Simulation summary

Calculations on rhombohedral La6FeRuBi2 in R3m with r2SCAN meta-GGA (remark: doubtful: the cell and its end members may not have kept one structure) yield an energy of mixing from La3FeBi and La3RuBi in the R3m structure of -0.966 meV/atom.